MACE-MPA-0 (machine-learned potential) predicts that WIr4Al5 (P4/mmm) has a bulk modulus K of 248 GPa.

DFT-PBEsol gives NbV5 (P-3m1, trigonal) a bulk modulus K of 191 GPa.